First-principles data

hexagonal CuBaP [P63/mmc], Zn incorporated on the Cu sublattice, x_Zn = 25%; GGA-PBE; unit-cell parameter a 4.205 Å; lattice parameter c 9.494 Å; mean dopant–neighbour distance over the 3 closest atoms 2.428 Å; relative change in volume per atom 1.565 %
tetragonal ordered Ga0.25Al0.75P0.5Sb0.5 [P-4m2]; GGA-PBE; unit-cell parameter a 4.150 Å; lattice parameter c 11.65 Å
O3-CrNaO2, S incorporated on the O sublattice, 1 out of 14; GGA-PBEsol (remark: not the ground state); unit-cell parameter a 3.029 Å; lattice parameter c 16.16 Å; mean dopant–neighbour distance over the 3 closest atoms 2.273 Å; relative change in volume per atom 5.087 %
triclinic MoW6 [P-1]; r²SCAN; unit-cell parameter a 2.742 Å; lattice parameter b 4.481 Å; lattice parameter c 9.364 Å; calculated density 17.92 g/cm3; mean nearest-neighbour (NN) spacing 2.738 Å; Mo–neighbour distance averaged over the 8 closest atoms 2.740 Å